DFT results

TM run on Hg3S2Se (space group C2/c) (remark: doubtful: it includes the strain energy of another functional's geometry) finished: formation energy per atom = -0.14 eV atom⁻¹
PBEsol run on Ta3Pd2 (space group I4/mmm) finished: N(E) within ~0.2 eV of E_F = 0.683 states/eV per atom, G_VRH = 67.03 GPa, VRH Young's modulus = 182.5 GPa, C11 = 264.4 GPa, C12 = 229.7 GPa, C13 = 174.2 GPa
HSE06 run on BaLiCu2 (space group R3m) finished: Debye temperature from elastic constants = 178.0 K
PBEsol run on Li2HgGeS2Te2 (space group C2) finished: G_VRH = 14.03 GPa, VRH Young's modulus = 37.15 GPa, ν_VRH = 0.324, longitudinal sound velocity v_l (polycrystalline) = 3.267 km/s, aggregate shear-wave velocity V_S = 1.666 km/s
HSE06 run on LaMnSi (space group P4/nmm), on the lattice of LaMnGe (remark: doubtful) finished: wavenumber of the lowest-lying optical phonon at the Brillouin zone centre (negative if imaginary) = 100.1 cm⁻¹
r2SCAN run on Pb2SiGe5 (space group Cm) finished: formation energy per atom = 0.20 eV atom⁻¹
r2SCAN run on Mo2PtCu (space group Pmm2) finished: N(E) within ~0.2 eV of E_F = 0.547 states/eV per atom, average Fermi velocity = 4.093 10⁵ m/s
PET-OMat-S (machine-learned potential) run on Ba2Ag2S2Se (space group C2/m) finished: volume = 29.4 Å³/atom
r2SCAN run on thortveitite (scandium disilicate) (space group C2/m), -0.5% uniaxial strain along [001] (remark: without LO-TO splitting) finished: highest-frequency Γ mode without LO–TO splitting = 1162 cm⁻¹
PBEsol run on CaPbHf2O6 (space group Imm2), +3% biaxial strain in the (100) plane, other dimensions held finished: mean in-plane stress σ_∥ (positive = tensile) = 10.46 GPa
TPSS run on CrSi (space group P213) finished: calculated bandgap = 0.00 eV; vs measured: band gap 0 eV (metallic, no gap)
r2SCAN run on Ba2SrMgS4 (space group Cmmm) finished: calculated direct gap E_g,dir = 2.671 eV